Calculated properties

O_i near the Al2O3/4H-SiC(0001) interface, 5.0 Å inside 4H-SiC at interface 2 with Al2O3 (C face, (000-1)), bonds to 1 C plus 2 Si in the +2 charge state and to 3 Si in the -2 charge state by hybrid DFT (HSE06) (remark: one site in one model; shallow levels aren't counted; involves a charge that breaks a bond of the interface's own) -> equilibrium charge state for E_F = E_VBM of 4H-SiC 1 e, lowest-formation-energy charge state at the 4H-SiC conduction band minimum -2 e
RuO2 (ruthenia) (P42/mnm), He interstitial (He_i), at 1 bar He, assuming no compound formation by r2SCAN+rVV10 on rescaled r2SCAN geometries (remark: not checked against measurements; run without spin, though r2SCAN would give the crystal moments) -> base-10 logarithm of the solid solubility of helium at 100 °C in atoms per matrix atom -35.7, base-10 logarithm of the solid solubility of helium at 400 °C in atoms per matrix atom -22.6, base-10 logarithm of the solid solubility of helium at 800 °C in atoms per matrix atom -16.6
the reaction Ru(acac)3(g) + 45/16 Al(CH3)3(g) → Ru(s) + 45/16 Al(acac)(CH3)2(g) + 3/8 CHCCHCO(g) + 9/4 CH4(g), acac: acetylacetonate by r2SCAN+rVV10//rev-vdW-DF2 (remark: this method missed its lab check, putting depositions too far uphill) -> reaction energy (electronic) -6.38 eV, free energy change of the reaction at 200 °C, 1 bar of each gas -7.16 eV, free energy change of the reaction at 300 °C, 1 bar of each gas -7.31 eV, free energy change of the reaction at 400 °C, 1 bar of each gas -7.47 eV
Si(100)-(2×1), with one F on each dimer atom, etch step (*Si)2(*SiF)SiF + NF3(g) → (*Si)(*SiF)SiF2 + *Si(NF2) (NF3 breaking the Si-Si back bond), 1.18 nm² cell by RPBE//r2SCAN+rVV10 (remark: not checked against measurements; other bonds change too) -> E_rxn (product minus isolated reactants) -0.66 eV
gas-phase dissociative ionization e⁻ + CoCp(CO)(NCMe) → Co(CO)(NCMe) + Cp⁺ + 2 e⁻, NCMe: acetonitrile by PBE0-D3(BJ)//ωB97X-D3(BJ) (remark: not checked against measurements; a ground state's spin is unsure) -> thermochemical reaction threshold ΔE(0 K) 10.92 eV
amorphous In-Zn mixed oxide with a molar In-to-Zn ratio of 1:3, O atom (bonded to 1 In and 3 Zn; 3.69 Å from the defect) at interstitial H (charge +1; as a hydroxyl; nearest metals Zn at 2.4 Å, Zn at 2.4 Å, Zn at 2.5 Å, Zn at 2.5 Å and In at 3.0 Å) by HSE06 on r2SCAN geometries (remark: such values missed their lab check; a learned potential made the glass; includes a lasting rearrangement of the glass) -> oxygen-17 quadrupolar coupling C_Q 1.16 MHz
oxidation of the Ge-H bond of GeH(SiH3)2-H (SiGe cluster model) by H2O2(aq) with F⁻(aq), 1 mol dm⁻³ preassociated etchant, 3 further water molecules treated explicitly, oxidation in one elementary step by ωB97M-V/SMD//B3LYP-D4 (remark: this method missed its lab check) -> reactant-complex free energy at 25 °C, referenced to the free reactants 22.9 kJ/mol, relative Gibbs energy of the post-reaction complex (25 °C, separated reactants as zero) -328.5 kJ/mol
a-Ta2O5 (4.7 OH/nm²), N atom (in C6H18N3Zr; bonded to 2 C and Zr; accepting an H bond from O; one of 3 alike) of the adsorbed product of the step O-H* + Zr(NMe2)4 → O-Zr(NMe2)3* + HNMe2, surface coverage 0.79 nm⁻² by PBEsol ΔSCF on r2SCAN+rVV10 geometries (remark: not checked against measurements; one small patch, and a learned potential made the glass; the surface is metastable, as it has a lower form; the product may have lower forms) -> ΔBE(N 1s) relative to N bound to 2 C and Zr in Zr(NMe2)4(g) -0.30 eV
antipolar Pbca phase of Hf0.25Zr0.75O2 with 6.25% Si substitution on the cation sublattice, no applied stress, one SQS realization with cell contents Zr23Hf7Si2O64 by r2SCAN+rVV10 -> mean Bader charge on Si atoms 3.27 e, mean Bader charge on Zr atoms 2.69 e, mean Bader charge on Hf atoms 2.73 e, mean Bader charge on O atoms -1.37 e
Hf at the Cu(111)/3C-SiC(111) coincidence interface with Si-terminated SiC, 1 solute per 0.72 nm², 13:9 surface unit cell match, twist angle 13.9°, SiC strain -1.4% and -1.4% by RPBE (remark: the same calculation in r2SCAN missed its lab check; an idealized interface, with no sites tried inside the SiC; the conductor would break within itself first; includes a transfer of charge that parted faces wouldn't have) -> Rice-Wang strengthening energy per solute atom (positive = strengthening, negative = embrittling), solute remaining on the SiC surface 0.87 eV
cubic cadmium(II) telluride, Sn incorporated on the Cd sublattice (Sn_Cd), lowest-energy configuration for each charge state by DD-r2SCAN (remark: not checked against measurements) -> double donor level (2+/+) above E_v 0.74 eV, d(E_T − E_V)/dp, +2/+1 level -3 meV/GPa, d[E_C − ε(+2/+1)]/dP 87 meV/GPa [measured: CdTe (F-43m): defect level above the valence band 0.8 eV (for Sn, deep donor, Sn2+/3+ level)]
reconstructed bare monoclinic HfO2(001) with O then replaced by 2 Br at 0.9 per nm², recoil ejection of Br from the surface, Br atom 0.69 Å below the topmost atom, with 3 Br-Hf bonds to the surface, recoil along the outward surface normal, 1.06 nm² cell, 0 K by r2SCAN molecular dynamics (remark: not checked against measurements; from the kinematics of one elastic head-on hit from behind, so not a sputtering threshold) -> lowest helium ion kinetic energy that can impart the threshold recoil 33.4 eV, lowest neon ion kinetic energy that can impart the threshold recoil 9.42 eV, lowest argon ion kinetic energy that can impart the threshold recoil 6.82 eV, lowest krypton ion kinetic energy that can impart the threshold recoil 6.07 eV, lowest xenon ion kinetic energy that can impart the threshold recoil 6.45 eV, threshold incident electron energy E_th for knock-on ejection 187 keV
MnCl2(10-14) facet, reaction Mn* + 2 Cl* + H2O(g) → Mn vacancy + MnCl(OH)(g) + HCl(g) at a top Mn atom (originally bonded to 5 Cl), periodic surface cell, 1.58 nm² in area by HSE06-D3(BJ)//r2SCAN+rVV10 (remark: r2SCAN+rVV10 missed its lab check on which materials etch) -> net reaction energy per atom removed 3.94 eV
CuCl2(001), reaction Cu(Me2amd)* + Cl* → Cu vacancy + CuCl(Me2amd)(g) (Me2amd = N,N'-dimethylacetamidinate) at a top Cu atom (originally bonded to 4 Cl), 1.67 nm² cell by HSE06-D3(BJ)//r2SCAN+rVV10 (remark: not checked against measurements; a ligand is more a radical than an anion; a lower magnetic state may exist; its electronic state is in doubt) -> desorption energy of the etching product 2.19 eV
HfSiO4 (hafnium(IV) silicate) (I41/amd), La incorporated on the Hf sublattice neighboring Y incorporated on the Hf sublattice (La_Hf–Y_Hf), lowest-energy configuration for each charge state by DD-r2SCAN (remark: the supercell may bias an open shell's anisotropy; not checked against measurements) -> strain derivative of the defect formation energy, dE_f/dε, for biaxial tension in the (001) plane, q = +1, E_F at the VBM -523 meV/%, minimum ∂E_form/∂ε over orientations, uniaxial tension along [100] with lateral relaxation, charge state +1, Fermi level at E_v -253 meV/%, maximum strain derivative of the defect formation energy over orientations, uniaxial tension along [100], charge state +1, Fermi level at the VBM -243 meV/%
gaseous WCl5(OtBu), name: (tert-butoxo)pentachlorotungsten by ωB97X-D3(BJ) -> Hirshfeld charge of the tungsten atom 0.62 e, minimum Hirshfeld atomic charge q(Cl) -0.16 e, most positive Cl net atomic charge by Hirshfeld partitioning -0.13 e, Hirshfeld charge on the tert-butoxide ligand 0.11 e
amorphous phase of In-Ga-Zn-O with 10:1:1 cation stoichiometry, O atom (bonded to 3 In and 1 Zn; 3.35 Å from the defect) at an O vacancy (charge +2; the missing O was bonded to 4 In; nearest metals In at 2.0 Å, In at 2.2 Å, In at 2.3 Å, In at 2.3 Å and Ga at 3.4 Å) by LAK on r2SCAN geometries (remark: such values missed their lab check; a learned potential made the glass) -> oxygen-17 quadrupolar coupling C_Q -1.53 MHz
S hopping along the Rh/TiN coincidence interface (Rh(111) ∥ TiN(111), Ti-terminated), surface cell ratio 16:13, misorientation 13.9°, ε1 = -0.4% and ε2 = -0.4% in TiN by DFT-PBEsol (remark: the same calculation in r2SCAN missed its lab check; an idealized interface; may depend on the cell's width) -> S_Rh–V_Rh pair migration barrier along [-101] 2.08 eV, S_Rh–V_Rh pair migration barrier along [1-21] 2.08 eV
amorphous In-Ga mixed oxide with a molar In-to-Ga ratio of 1:2, O atom (bonded to 3 In and 1 Ga; 3.40 Å from the defect) at interstitial H (charge +1; as a hydroxyl; nearest metals Ga at 2.3 Å, In at 2.6 Å, In at 2.6 Å, Ga at 2.7 Å and Ga at 2.7 Å) by DFT (r2SCAN) (remark: such values missed their lab check; a learned potential made the glass) -> oxygen-17 quadrupolar coupling C_Q 1.85 MHz, quadrupole asymmetry parameter η 0.70
(0001) face of bare rhenium, ordered monolayer of the phosphonic acid C10H6F17O3P (R-PO(OH)2 → RPO3H* + ½ H2, R = 1H,1H,2H,2H-perfluorodecyl) by BEEF-vdW on rev-vdW-DF2 geometries (remark: not checked against measurements; a small difference, which magnifies errors) -> reaction energy per additional molecule as coverage goes from 2.54 to 3.05 nm⁻² (negative if favourable) -3.0 eV, reaction energy per additional molecule as coverage goes from 3.05 to 3.81 nm⁻² (negative if favourable) -2.0 eV
V2AlC (vanadium aluminium carbide) (P63/mmc), Au incorporated on the C sublattice (Au_C) by DFT (r2SCAN) (remark: not checked against measurements) -> dissolution energy of Au with bulk Au and diamond as reference states 7.30 eV
SiO2 (amorphous, F coverage 4.1 nm⁻²), etch step (*O)SiF3 + HF(g) + H2O(g) → *OH + H2O(g) + SiF4(g) (HF breaking the last Si-O back bond, with H2O as the proton's relay; once the site has reacted with 1 HF), at the Si atom initially coordinated to three F at 1.56, 1.57 and 1.57 Å and one O at 1.61 Å, breaking the 1.61 Å bond, 1.45 nm² supercell by transition-state theory on HSE06-D3(BJ)//r2SCAN+rVV10 with a CCSD(T) cluster correction (remark: r2SCAN+rVV10 missed its lab check on barriers; one patch of a glass that a learned potential made; one site of one small amorphous model; the saddle may be that of another motion; the surface is metastable, as it has a lower form) -> log10 of the elementary-step rate constant in s⁻¹ from the adsorbed state at T = 25 °C 1.2, log10 of the elementary-step rate constant in s⁻¹ from the adsorbed state at T = 250 °C 5.5, log10 of the elementary-step rate constant in s⁻¹ from the adsorbed state at T = 600 °C 7.8
α-germanium, substitutional Sb impurity neighboring a substitutional Si impurity (Sb_Ge–Si_Ge), at the measured lattice, charge +1, atom: Ge with 3 Ge at 2.44 to 2.45 Å and 1 Sb at 2.63 Å, 2.6 Å from the defect by HSE06 ΔSCF on r2SCAN geometries (remark: such values missed their lab check; one k-point can split like atoms by about 0.3 eV) -> ΔBE(Ge 2p) vs. defect-free bulk 0.45 eV
cubic scandium sesquioxide (Ia-3), H interstitial (H_i), net magnetization 0 μB (q = +1), 1 μB (q = 0) by DFT (r2SCAN) (remark: one charge is never the lowest (negative U); one vibration describes it poorly; such barriers missed their lab check, and real ones can be far lower) -> hole capture barrier E_b (classical, CCD, initial charge state q = 0) 0.00 eV